Computed values

Cs₂TlMnCl₆ (P4/mmm)
functional: r2SCAN+rVV10
V/N: 29.4 Å³/atom

LaFeN₂ (I4̄2d)
functional: HSE06 hybrid DFT
computed direct gap E_g^dir: 2.25 eV

Fe3Rh4 (C2/m)
functional: r2SCAN meta-GGA
largest atomic magnetic moment: 3.28 μB
magnetisation μ_0M: 1.69 T
absolute value of the spin polarization at E_F: 45 %
FM stabilisation energy against the most favourable competing order: 189 meV per magnetic atom

ordered Ba₀.₇₅Ca₀.₂₅O (Amm2)
functional: r2SCAN meta-GGA
formation enthalpy: -2.77 eV/atom

Lu₁₃Co₁₈H₂₄ (P4/mmm), double counting: fixed, bands: r2scan, kelvin: 600
functional: r2SCAN+DMFT at 600 K with a fixed double counting, paramagnetic
DMFT bandgap E_g in the PM phase: 0.0 eV
largest long-lived local moment of the paramagnet along a single axis from dynamical mean-field theory: 0.66 μB
maximum instantaneous local moment along a single axis (DMFT): 1.55 μB

Mg₉Tc(CN₂)₁₀ (P3̄m1), double counting: fixed, bands: pbesol, kelvin: 600
functional: PBEsol+DMFT at 600 K with a fixed double counting
proportion of states on the magnetic ions at the poorer edge of the DMFT band gap, defined as 0 if the gap is absent or set by a broad band: 0.00 %

Zn3Bi (P-3)
functional: r2SCAN+rVV10
D_calc: 8.63 g cm⁻³
ΔE vs. competing phases: 21 meV/atom
E_coh: 1.88 eV/atom
DOS(E_F): 0.25 per eV per atom

ZrNbCo₄Sn₂(100) surface (P4/mmm)
functional: r2SCAN+rVV10
γ_surf: 2.15 J/m²

CaPtW₃O₁₂ (R3̄), start: HSE06
functional: G0W0 from HSE06
minimum direct G0W0 band gap (HSE06 starting point): 5.11 eV
difference between the lowest direct and fundamental band gaps (E_dir − E_g) from G₀W₀ on top of HSE06: 0.11 eV

VMo₂MnB₈ (R3m)
functional: r2SCAN meta-GGA
computed energy band gap: 0.00 eV

Ba₇Ir₂O₁₂(O₂) (C2)
functional: r2SCAN meta-GGA
computed direct gap E_g^dir: 0.95 eV

MgRu2O8 (P1)
functional: r2SCAN+rVV10
magnetic moment per atom: 0.18 Bohr magnetons per atom

Ca₂OSe (Pmmm)
functional: r2SCAN meta-GGA
V/N: 20.5 Å³/atom

Cs₂KZrSF₅ (I4mm)
functional: r2SCAN meta-GGA
formation enthalpy: -3.16 eV/atom

Co₂RhSi (P3̄m1)
functional: r2SCAN meta-GGA
D_calc: 8.55 g cm⁻³
ΔE vs. competing phases: 8 meV/atom
E_coh: 5.32 eV/atom
DOS(E_F): 0.60 per eV per atom

Ni₅PtO₈ (Immm)
functional: HSE06 hybrid DFT
average altermagnetic spin splitting (HSE06): 0.050 eV

Sr₂Gd₂O₅ (Pbam)
functional: r2SCAN meta-GGA
V/N: 16.0 Å³/atom

Y4FeAs4O (P21/m)
functional: r2SCAN+rVV10
largest atomic magnetic moment: 3.12 μB
magnetisation μ_0M: 0.00 T
absolute value of the spin polarization at E_F: 0.00 %
FM stabilisation energy against the most favourable competing order: -150 meV per magnetic atom

Nb3W3Mn7 (R3m), (11-23) surface
functional: r2SCAN meta-GGA
γ_surf: 2.60 J/m²

Sb₂B₃N₃TeBr (P321)
functional: r2SCAN+rVV10
magnetic moment per atom: 0.00 Bohr magnetons per atom

metaboric acid (Pna2₁)
functional: r2SCAN+rVV10
D_calc: 2.70 g cm⁻³
E_coh: 5.58 eV/atom
experiment: HBO2 (cubic, P-43n): density = 2.487 g/cm³ (single crystal)

YRh₆H₁₂ (R3̄)
functional: PBEsol+DMFT at 600 K with a fixed double counting
proportion of states on the magnetic ions at the poorer edge of the DMFT band gap, defined as 0 if the gap is absent or set by a broad band: 0.00 %

Au₅Ge₂As₃ (P2₁)
functional: r2SCAN+rVV10
formation enthalpy: -0.02 eV/atom

rock-salt chromous sulfide
functional: r2SCAN meta-GGA
shear modulus: 54 GPa
modulus of elasticity in tension: 137 GPa